First-principles data

## interstitial H near the interface of amorphous HfO2 on amorphous SiO2, 4.0 Å into the amorphous SiO2 from interface 2, bonded to 1 O at charge +1, bonded to 1 Si at charge -1, Fermi level at the VBM of amorphous HfO2, against H2 molecules
HISS results
remark: one site in one model; not checked against measurements
formation energy (q = 0): 2.26 eV

## AlN(10-10), initially unterminated, after 4.3 N/nm² were exchanged for 3 F each, in-plane supercell area: 0.93 nm2
r2SCAN+rVV10 results
remark: a rebuilt layer, which a real surface needn't reach
vacuum-level shift ΔE<sub>vac</sub> from the unmodified surface, with the slab-interior potential as reference: 2.15 eV

## 4H-SiC, Ag<sub>i</sub>, μ<sub>tot</sub>(q = 0) = 1 μB, μ<sub>tot</sub>(q = -1) = 0 μB, q = 0 in a metastable atomic configuration
DFT-r2SCAN results
remark: one charge is never the lowest (negative U); such barriers missed their lab check, and real ones can be far lower
classical electron capture barrier at charge 0 from the configuration coordinate diagram: 0.19 eV
Marcus activation energy for electron capture by the defect in charge state 0: 0.14 eV
Marcus-theory energy barrier to hole capture, initial charge -1: 1.06 eV

## clean W(110), reaction pyrrole → C4H4N* + H* (by C-H scission), 10 Pa gas pressure, 1.13 nm² cell
transition-state theory on r2SCAN+rVV10 results
remark: this method missed its lab check on sticking probabilities; assumes that the H is carried off
base-10 logarithm of the per-site net rate in s⁻¹ at 150 °C, assuming no competing reactions: 4.4
base-10 logarithm of the per-site net rate in s⁻¹ at 250 °C, assuming no competing reactions: 4.4
base-10 logarithm of the per-site net rate in s⁻¹ at 350 °C, assuming no competing reactions: 4.4
base-10 logarithm of the per-site net rate in s⁻¹ at 450 °C, assuming no competing reactions: 4.4